Calculated properties

non-crystalline In–Ga–Zn oxide with [In]:[Ga]:[Zn] = 3:1:2, O atom (neighbours Ga at 1.90 Å (which has 4 O), Zn at 1.98 Å (4 O), In at 2.13 Å (5 O); 1.72 Å from the defect) at an O vacancy (charge +2; the missing O was bonded to 3 In and 1 Ga; nearest metals Ga at 2.2 Å, In at 2.3 Å, In at 2.4 Å, In at 2.5 Å and Zn at 3.2 Å), 1 eV broadening, energy scale calibrated to ZnO's measured peak
functional: LAK with a full core hole on r²SCAN geometries
remark: such values missed their lab check; a learned potential made the glass
energy of the 5th of 5 peaks in the oxygen K-edge X-ray absorption spectrum: 546.4 eV

amorphous In-Zn oxide (In:Zn = 1:1), O atom (neighbours Zn at 1.95 Å (which has 4 O), Zn at 1.96 Å (4 O), In at 2.10 Å (3 O), In at 2.51 Å (5 O); 2.86 Å from the defect) at an O vacancy (charge 0; the missing O was bonded to 1 In and 2 Zn; nearest metals In at 1.2 Å, Zn at 1.8 Å, Zn at 1.8 Å, In at 3.4 Å and Zn at 3.5 Å), 1 eV broadening, energy scale calibrated to ZnO's measured peak
functional: r²SCAN with half a core hole
remark: such values missed their lab check; a learned potential made the glass
energy of the 5th of 5 peaks in the oxygen K-edge X-ray absorption spectrum: 546.5 eV